First-principles data

Formula	Space group	Method	Average interband ε_2 from 800 to 2500 nm	Average C_abs/V of a small sphere in water (λ = 700–1350 nm) [μm² per μm³]	Average C_abs/V of a small sphere in water (λ = 400–700 nm) [μm² per μm³]
In2Ag3Sc	P6_3/mmc, #194	r²SCAN	35.6	5.7	17.0
GaMg3N	Pm-3m, #221	r²SCAN	30.6	4.4	35.1
Al2Cu3Sc	P-3m1, #164	r²SCAN	46.1	4.7	18.7
IrYO5	C2/c, #15	r²SCAN	3.5	3.8	17.6
Ga3Ni2Ca3	Cmcm, #63	r²SCAN	41.6	5.7	25.2
vasilite (Pd16S7)	-	r²SCAN	33.2	5.8	18.2
InMg5	Cmcm, #63	r²SCAN	76.1	1.0	5.0
Al8Zn9Na2	R-3m, #166	r²SCAN	84.9	1.9	6.6
CdRhSr2	P2_1/m, #11	r²SCAN	23.5	7.3	22.1
AuY8P3S4	R-3m, #166	r²SCAN	25.6	13.4	20.2
Bi9Te	Pmma, #51	r²SCAN+rVV10	76.8	1.7	6.1
ReV	Pm-3m, #221	r²SCAN	58.5	4.6	9.1